crystal & system & functional & remark & segregation energy relative to the middle of the film (negative = favorable) [eV per Y] \\
\hline
free-standing (001) slab of polar orthorhombic (Pca21) HfO2 with 6 cation layers & polar axis c, 1×2 cell, 2 OH⁻ on the positive face and 2 H⁺ on the negative face, doped with 1 Y for Hf plus 1 interstitial H per 52 Å² cell, dopants in the outermost cation layer at the positive face & LDA on r2SCAN+rVV10 geometries & the same calculation in r2SCAN+rVV10 missed its lab check; includes a rearrangement of a face with the dopants in the middle & -0.827 \\
slab model of the tetragonal ZrO2 (101) surface (P42/nmc, free-standing, 6 cation layers) & indexed on a 3.6 × 3.6 × 5.2 Å cell, with 2 H2O taken up on each face, doped with 2 Y for Zr and 1 O vacancy per 45 Å² cell, dopants in the outermost cation layer & one-shot HSE06 on r2SCAN+rVV10 orbitals and geometries & the same calculation in r2SCAN+rVV10 missed its lab check & -0.575 \\
freestanding (0001)-oriented film of wurtzite AlN (P63mc, 7 cation layers thick) & 2×2 cell of 33 Å², terminated by 3 OH⁻ (positive face) and 3 H⁺ (negative face), with 1 Al replaced by Y in the surface cation layer at the negative face & PBEsol on r2SCAN+rVV10 geometries & the same calculation in r2SCAN+rVV10 missed its lab check; includes a lasting rearrangement of the host & 0.006 \\
freestanding Hf0.5Zr0.5O2 membrane with (-111) faces and 6 cation layers, derived from the monoclinic P21/c polymorph & Hf and Zr in alternate planes, bare, doped with 1 Y for Hf and 1 interstitial H per 44 Å² cell, dopants in the outermost cation layer & PBEsol on r2SCAN+rVV10 geometries & the same calculation in r2SCAN+rVV10 missed its lab check & -1.561 \\